First-principles data

| formula | case | method | remark | average polar displacement of Ca along a [Å] | average Ca polar off-centering along b [Å] | avg. Ca polar shift ∥ c [Å] |
|---|---|---|---|---|---|---|
| rs-CaO (16-f.u. supercell, 2 Ca replaced with Zn) | one quasi-random cell, stress-free, space group Fmm2, pseudocubic axes a ≤ b ≤ c | DFT-PBEsol | not checked against measurements; functionals disagree on whether it's polar; includes local shifts around the defects | 0.000 | 0.009 | 0.009 |